DFT results

Calculations on the (21$\bar{3}$0) surface of Fe$_{3}$Mo$_{2}$Si (No. 194) with r²SCAN yield a vacuum work function of 4.11 eV.
With r²SCAN+rVV10, we obtain for Ge8Se7S (P-1) a shear modulus of elasticity of 20 GPa and a Young's modulus of 50 GPa.
With r²SCAN+rVV10, against HSE06's band edges, we obtain for Se-site Bi (Bi$_\text{Se}$) in ordered Cd$_{0.2}$Zn$_{0.8}$Te$_{0.8}$Se$_{0.2}$ (No. 44) an acceptor level above the VBM of 0.73 eV and a depth of the defect's deepest level from the nearer band edge of 0.73 eV.
With r²SCAN, we obtain for CGe$_{32}$Ta$_{32}$ (No. 146) (without spin polarization) an E$_{f}$ of -0.28 eV per atom.
With r²SCAN, we obtain for the C interstitial (C$_\text{i}$) in CoGa$_{12}$Y$_{4}$ (No. 229) a binding energy of a single interstitial C atom of -2.31 eV, a lattice volume expansion due to a single carbon interstitial of 12.1 Å³ and a Δμ$_{tot}$ of the cell upon incorporation of a single C atom of 0.00 Bohr magnetons.
Calculations on AgF$_{6}$LuRb$_{2}$ (No. 87) with r²SCAN yield a magnetic moment of 0.00 μB/atom.
Calculations on Bi$_{24}$O$_{41}$V$_{2}$ (No. 16) with r²SCAN yield a mean atomic volume of 16.2 Å3/atom.
Calculations on Cr$_{8}$MgO$_{48}$Sc$_{7}$Te$_{8}$ (No. 2) with r²SCAN+U yield a mean atomic volume of 11.2 Å3/atom.